At the MACE-MPA-0 (machine-learned potential) level, B5NP4 [R3m] shows a lowest optical phonon frequency at Γ (imaginary shown as negative) of 122.9 cm⁻¹. At the DFT-PBEsol level, GaAlNAs [P3m1] (+2% biaxial strain in the (0001) plane, other dimensions held) shows a lowest optical phonon frequency at Γ (imaginary shown as negative) of 84.12 cm⁻¹. At the PBE+D3(BJ) level, Pb4C3Ge [P-43m] shows a lowest optical phonon frequency at Γ (imaginary shown as negative) of 55.65 cm⁻¹. According to DFT-PBE, AgYOS [I-4m2] (pressurized to 2 GPa) has a lowest optical phonon frequency at Γ (imaginary shown as negative) of -243.9 cm⁻¹. At the PBE+D3(BJ)+SOC level, cesium iodide (CsI) [Fm-3m] (under biaxial strain of +1.5% in the (001) plane) shows a lowest optical phonon frequency at Γ (imaginary shown as negative) of 59.32 cm⁻¹. At the DFT-PBE level, CuPt-ordered In0.5Ga0.5As [R3m] shows a lowest optical phonon frequency at Γ (imaginary shown as negative) of 49.45 cm⁻¹. According to EAM (force field), the W-Ta compound W2Ta3 [Fmmm] has a lowest optical phonon frequency at Γ (imaginary shown as negative) of 54.00 cm⁻¹. According to DFT-PBE, ferruccite (NaBF4) [Cmcm] (-1% biaxial strain in the (001) plane) has a lowest optical phonon frequency at Γ (imaginary shown as negative) of 47.29 cm⁻¹, a mean electronic dielectric constant ε∞ of 1.758 and a directionally averaged long-wavelength refractive index of 1.326. Experimentally, unstrained NaBF4 (Cmcm) has a refractive index of 1.301 (at 589 nm, middle principal value). According to DFT-PBE, ordered Si0.5Ge0.25Sn0.25 [P3m1] (under biaxial strain of +2% in the (0001) plane) has a lowest optical phonon frequency at Γ (imaginary shown as negative) of 58.36 cm⁻¹. According to DFT-r2SCAN, Ba2OBr2 [Ibam] has a lowest optical phonon frequency at Γ (imaginary shown as negative) of 57.45 cm⁻¹. At the EAM (force field) level, the Fe-Pt-Pd compound Fe2PtPd [Pmmm] shows a lowest optical phonon frequency at Γ (imaginary shown as negative) of 81.78 cm⁻¹. At the PET-OMat-S (machine-learned potential) level, ordered In0.5Al0.5Sb [P3m1] shows a lowest optical phonon frequency at Γ (imaginary shown as negative) of 36.89 cm⁻¹.